Calculated properties

At the PBEsol level, Ba2CuOsO6 (I4/m) (-4.5% biaxial strain in the (001) plane) shows a density of states N(E) averaged over approximately EF ± 0.2 eV of 0.570 states/eV per atom, a spin polarisation of the electronic states near the Fermi level of 54.36 %, a largest single-site spin moment (m_max) of 0.520 Bohr magnetons and a half-trace of the in-plane stress tensor (compression negative) of -6.693 GPa. At the HSE12s level, Ni₇Mo (P6̄m2) (under biaxial strain of -1% in the (0001) plane) shows a density of states N(E) averaged over approximately EF ± 0.2 eV of 0.590 states/eV per atom, a total energy per atom referenced to zero strain of 2.912 meV atom⁻¹ and a half-trace of the in-plane stress tensor (compression negative) of -4.487 GPa. According to LDA, BiSc₄Se₃ (Pmmm) (uniaxial [010] strain of +2.4%) has a density of states N(E) averaged over approximately EF ± 0.2 eV of 0.599 states/eV per atom. According to vdW-DF3-opt2, ScAl2C6 (P6/mmm) (on the lattice of ScAl2B6) has a density of states N(E) averaged over approximately EF ± 0.2 eV of 0.352 states/eV per atom. At the optB88-vdW level, Sc2SiSe (R-3m) shows a density of states N(E) averaged over approximately EF ± 0.2 eV of 0.227 states/eV per atom and a Fermi velocity averaged over the Fermi surface of 4.967 10⁵ m/s. According to r²SCAN-L, MoTa₅ (Cmmm) has a density of states N(E) averaged over approximately EF ± 0.2 eV of 1.132 states/eV per atom. At the MS-PBEl level, NiCo₄Pt (P3m1) shows a density of states N(E) averaged over approximately EF ± 0.2 eV of 0.778 states/eV per atom, a spin polarisation of the electronic states near the Fermi level of -60.85 % and a largest single-site spin moment (m_max) of 1.932 Bohr magnetons. At the r²SCAN+SOC level, Pt₆TiY (P4/mmm) shows a density of states N(E) averaged over approximately EF ± 0.2 eV of 0.497 states/eV per atom. According to mBEEF, ZrNbSi2Bi2 (P4mm) (+2.4% uniaxial strain along [001]) has a density of states N(E) averaged over approximately EF ± 0.2 eV of 0.289 states/eV per atom, a total energy per atom referenced to zero strain of 4.486 meV atom⁻¹ and an applied uniaxial stress (σ > 0 for tension) of 3.078 GPa. According to PBEsol, Al₂CrTa₃C₂ (P3m1) has a density of states N(E) averaged over approximately EF ± 0.2 eV of 0.404 states/eV per atom. At the WC level, Bi₂PbSr (P4/mmm) (in the SrGaBi₂ lattice) shows a density of states N(E) averaged over approximately EF ± 0.2 eV of 0.629 states/eV per atom and a Fermi velocity averaged over the Fermi surface of 6.957 10⁵ m/s. According to rSCAN, a sheet of WMoTe4 has a density of states N(E) averaged over approximately EF ± 0.2 eV of 0.124 states/eV per atom.